Simulation summary

Compound & Symmetry & System & Method & Remark & Formation energy (E$_F$ = E$_g$/2) [eV] & Favoured charge state with the Fermi energy at the middle of the band gap [e] \\
\hline
ordered inverse spinel Zn$_2$SnO$_4$ & #91 & substitutional rhenium on the tin site, atoms exchanged with reservoirs of the pure elements & rev-vdW-DF2 with HSE06 band edges & not checked against measurements & 0.09 & 2 \\
cubic strontium titanate & Pm$\bar{3}$m & Sc$_{Ti}$, with the pure elements as reservoirs & rev-vdW-DF2 with HSE06 band edges & not checked against measurements & 0.61 & -1 \\